Calculated properties

According to r²SCAN+rVV10//rev-vdW-DF2, MoO2F2 adsorbed on Mo(110) precovered with 3.6 C2H5 per nm² (1.12 nm² cell) (remark: the same calculation in rev-vdW-DF2 missed its lab check on clean surfaces; it may split as it lands) has a change in adsorption energy relative to the clean surface (positive = weaker binding) of 0.09 eV.